First-principles data

| Formula | Case | Theory | Remark | Result |
|---|---|---|---|---|
| (0001) face of beta-Si₃N₄ bearing 6.0 NH₂ and 6.0 NH species per square nanometre | Cl atom (in Cl3Zr; bonded to Zr; accepting an H bond from N; one of 2 alike) of the adsorbed product of the step N-H* + ZrCl4 → N-ZrCl3* + HCl, coverage 0.67 per nm² | HSE06 ΔSCF on r2SCAN+rVV10 geometries | its lab check passed, but had no case like this; the product may have lower forms | Cl 2p3/2 XPS binding energy referred to the vacuum level of the surface before adsorption and calibrated to a single measured peak 201.53 eV |
| α-quartz silica | diffusion of the N(O)-V(O) complex, path: the lowest for long-range travel along one line, charge -1 | HSE | a rival form or path lies close; not checked against measurements | lowest principal value of the elastic dipole difference, saddle point minus orientation-averaged ground state (positive = expansive) -14.5 eV; intermediate principal value of the saddle-point elastic dipole tensor relative to the orientation-averaged ground state (positive = expansive) 3.3 eV; highest principal value of the activation elastic dipole tensor (saddle point minus orientation-averaged ground state, positive for expansion) 6.1 eV |
| clean W(110) surface | bis(ethylbenzene)molybdenum adsorbed on a full inhibitor layer of (dimethylamino)trimethylsilane (bound by SiMe3(NMe2) → SiC5H14N* + ½ H2; 2.0 per nm²), less one molecule per cell,, 1.48 nm² cell, gas at 10 Pa | transition-state theory on r2SCAN+rVV10 | not checked against measurements; a structure isn't fully relaxed; with estimated vibrations | log10 of the equilibrium fractional coverage of the molecular (non-dissociated) precursor state at 250 °C, ignoring its reactions 0.0 |
| reaction RuCp2* → Ru(cyclo[CCHCHCHCH])(Cp)* + H* on Ru(0001) precovered with 7.5 NH per nm² | 1.59 nm² cell | harmonic transition-state theory on rev-vdW-DF2 | this method missed its lab check on clean surfaces' barriers; may be too fast, as any rise to the separated fragments isn't counted | log10 of the forward rate coefficient in s⁻¹ at 200 °C 8.8; log10 of the forward rate coefficient in s⁻¹ at 300 °C 9.4; log10 of the forward rate coefficient in s⁻¹ at 400 °C 9.9 |
| gaseous SiMe(CF3)⁻ | doublet, anion of: methyl(trifluoromethyl)silicon | ωB97X-D3(BJ) | - | min. Si-C distance (centre to ligand) 1.950 angstrom; max. central atom-ligand distance d(Si-C) 1.993 angstrom; carbon–silicon–carbon angle 93 deg |
| lone N ad-atom on Ag(111) | - | transition-state theory on RPBE with r2SCAN+rVV10's prefactor | the same calculation in r2SCAN+rVV10 missed its lab check on barriers | k_hop per path along the easiest direction (T = 25 °C) 1.4e+08 s⁻¹; k_hop per path along the easiest direction (T = 100 °C) 1.3e+09 s⁻¹; k_hop per path along the easiest direction (T = 250 °C) 1.6e+10 s⁻¹; k_hop per path along the easiest direction (T = 400 °C) 6.7e+10 s⁻¹ |
| α-AlF₃(011̄2) with a single AlF₃ ad-unit | ligand transfer F* + HCOOH → HCOO* + HF, which hands HCOO to the added Al atom (originally bonded to 5 F), 1.92 nm² cell | HSE06-D3(BJ)//r2SCAN+rVV10 | not checked against measurements; the product has a lower form | ΔE (separated reactants → separated products) 0.52 eV; ΔE_des of the gaseous product 1.41 eV |
| aqueous etch step in which H2O, aided by the H₂PO₄⁻ ion, breaks the Si-O bond of the SiO₂ model cluster Si(OH)₂F-OSi(OH)₃ | 3 further explicit waters, etchant at 1 mol/L, associative path | LC-ωPBE-D3(BJ)/SMD//B3LYP-D4 | this method missed its lab check | ΔG(separated reactants → reactant complex) at 25 °C -19.1 kJ/mol; Gibbs energy of activation Δ‡G for TS1 measured from the isolated reactants (formation of the Si-O bond, 25 °C) 24.4 kJ/mol; Gibbs free energy of the first intermediate (adduct) relative to the separated reactants at 25 °C 10.6 kJ/mol; Gibbs free energy of the second intermediate (adduct) relative to the separated reactants at 25 °C 23.1 kJ/mol; Gibbs free energy change at 25 °C from the isolated reactants to the third transition state (transfer of hydrogen) 40.2 kJ/mol; ΔG(separated reactants → adduct IM3) at 25 °C 36.9 kJ/mol |